DFT results

| Crystal | Space group | Case | Method | Remark | Result |
|---|---|---|---|---|---|
| FePd2Rh | I-4m2 | at 4 GPa | r2SCAN | - | magnetic moment per atom 1.19 Bohr magnetons per atom |
| Mg4SnSSe4 | R3m | - | r2SCAN | without LO-TO splitting | highest-frequency Γ mode without LO–TO splitting 328 1/cm |
| Pt2Cu5Ag | I4/mmm | - | PET-OMAD-S (machine-learned potential) | - | GH 55.07 GPa; Young's modulus E in the Hill approximation 149.0 GPa; maximum phonon frequency at Γ (simulation cell) 253.6 1/cm; VRH Poisson's ratio 0.353; polycrystalline longitudinal sound velocity 4.308 km/s; transverse sound velocity vt of the polycrystalline aggregate 2.055 km/s |
| Au₂As | No. 71 | - | HSEsol | - | density of states N(E) averaged over approximately EF ± 0.2 eV 0.270 states/eV per atom; Fermi-surface average of vF 9.787 10⁵ m/s |